Task: estimate the r2SCAN+rVV10 result for the reaction B-O-H* + InMe3 → B-O-InMe2* + CH4 (next cycle's ligand exchange; following O-H* + BCl3 → O-BCl2* + HCl and then O-BCl2* + H2O → O-BCl(OH)* + HCl and then O-BCl(OH)* + H2O → O-B(OH)2* + HCl; the grafted B is bonded to one O of the surface) on α-cristobalite SiO2(101) with 4.9 single silanols per nm² (1.63 nm² cell).
Answer: zero-point correction to the barrier height measured from the adsorbed reactants -0.11 eV, zero-point correction to E_TS − E(separated reactants) -0.05 eV and ΔZPE of adsorption prior to reaction 0.06 eV